First-principles data

[r²SCAN+D3(BJ)-ATM] Zr9Mo4O3 (P63/mmc), Ta substituting for Zr (14-fold site), 1 in 18: energy of substitution = 0.75 eV
[SG4] TiCuAl6 (P4/mmm), W substituting for Ti, 1 in 4: energy of substitution = 1.37 eV
[LDA] Pb3O4 (P4_2/mbc), As_O center (site 2 of 2), substituted fraction x = 1/16 (remark: doubtful: it includes the strain energy of another functional's geometry): energy of substitution = 4.35 eV
[r²SCAN+SOC] Sc3AsTe (P2_1/m), La_Sc center (12-fold site), substituted fraction x = 1/18 (remark: doubtful: it includes the strain energy of another functional's geometry): energy of substitution = -0.26 eV
[HSE06] In2Ga5P4As3 (Cm), Sn substituting for Ga (site 2 of 5), 1 in 10 (remark: doubtful: it includes the strain energy of another functional's geometry): energy of substitution = 1.94 eV
[r²SCAN] MgGa2SnN4 (I-42m), Pb substituting for Sn, 1 in 4: energy of substitution = 1.95 eV
[PET-MAD-S 1.6 (machine-learned potential)] Y6PdIn2 (P-62m), Zr substituting for Y (14-fold site), 1 in 18: energy of substitution = 0.48 eV
[mBEEF] TiCoNiCu (F-43m), Rh_Ni center, substituted fraction x = 1/8 (remark: doubtful: it includes the strain energy of another functional's geometry): energy of substitution = -0.63 eV
[r²SCAN+SOC] D019 Ti3Sn, Bi_Sn center, substituted fraction x = 1/6: energy of substitution = 0.91 eV
[r²SCAN] CuO (P4_2/mmc), Br_O center, substituted fraction x = 1/16 (remark: doubtful: a missing or small moment may come from starting with too little spin, or none): energy of substitution = 2.79 eV
[r²SCAN] Mg5PdZn2 (Fmmm), Au substituting for Pd, 1 in 8: energy of substitution = -0.13 eV
[LDA] MgCd5S2Te4 (P3m1), P_Te center (site 3 of 4), substituted fraction x = 1/12 (remark: doubtful: it includes the strain energy of another functional's geometry): energy of substitution = 0.93 eV